DFT results

When AuGaOS [P21/c] is calculated with WC, the calculated smallest direct gap is 1.950 eV.
We ran HSE12s+SOC on Ga3AlPAs3 [Pmm2] and found that its calculated smallest direct gap is 1.831 eV.
We ran SevenNet-0 (machine-learned potential) on rhombohedral ZnSnSe [R3m] (remark: doubtful: it relaxed to a cell whose proportions differ from the given one's by over 8%) and found that its lowest zone-centre optic mode frequency (negative when imaginary) is 26.18 cm-1.
In the lab, GaSe (phase not stated) shows a formation enthalpy of -145 kJ/mol (single crystal, 298.15 K, combustion and synthesis calorimetry). When tetragonal GaSe [I4/mmm] is calculated with r2SCAN, the formation energy is -0.43 eV per atom.
We ran PET-OMat-S (machine-learned potential) on trigonal TiWAl10 [P312] (remark: without LO-TO splitting) and found that its highest Γ-point phonon frequency is 373 cm-1.
We ran r2SCAN on rhombohedral MgMn4SeTe4 [R3m] and found that its average volume per atom is 31.3 Å^3/atom.
We ran PBEsol on TaNbRh6 [P4/mmm] (-4.5% biaxial strain in the (001) plane) and found that its DOS within ~0.2 eV of EF is 0.590 states/eV per atom, its strain energy is 101.1 meV atom⁻¹ and its ⟨σ∥⟩ (tension positive) is -26.74 GPa.
As measured, unstrained Ge (diamond, Fd-3m) has a refractive index of 4 (298 K). We ran TPSS on 4H-Ge (shear strain of +3% between the [11-20] and [1-100] directions) and found that its extinction coefficient at 589 nm is 2.024, its index of refraction at 193 nm is 0.791 and its extinction coefficient at 193 nm is 2.552.